Computed values

crystal & system & method & remark & result \\
\hline
amorphous InGaZnO₄ & O atom (neighbours Ga at 1.85 Å (which has 4 O), Zn at 2.01 Å (2 O), In at 2.11 Å (5 O); 3.26 Å from the defect) at an O vacancy with one H 2.2 Å away (charge -1; as H on metal; the missing O was bonded to 1 Ga and 2 Zn; the metals nearest to the vacant site are Zn at 1.6 Å, Ga at 1.7 Å, Zn at 1.7 Å, Zn at 2.7 Å and Zn at 3.3 Å) & LAK on r²SCAN geometries & such values missed their lab check; a learned potential made the glass; it may ionize in a larger cell; metals trap two of the electrons, and in HSE06 such forms are almost never as stable as charge +1 & quadrupole coupling C_Q of ¹⁷O 5.49 MHz; field-gradient asymmetry η 0.23 \\
SiHCl₃* → SiHCl₂* + Cl* step on a NiSi(111) slab with Ni/Si termination and 0.6 iPr-dad per nm² already adsorbed & 1.54 nm² cell, iPr-dad: 1,4-diisopropyl-1,4-diazabutadiene & harmonic transition-state theory on RPBE//rev-vdW-DF2 & the path may rise further; only an estimate, as no saddle converged & log10 of the backward rate constant in s⁻¹ (300 °C, per site at unit coverages) -3.5 \\